Simulation summary

a learned potential, on a structure that the potential relaxed and DFT didn't predicts that Sc3B4C in C2/m has a formation energy by a learned potential, on a structure that it relaxed and DFT didn't of -0.785 eV per atom and an energy above rivals by a learned potential, on a structure that it relaxed and DFT didn't of 36 meV per atom.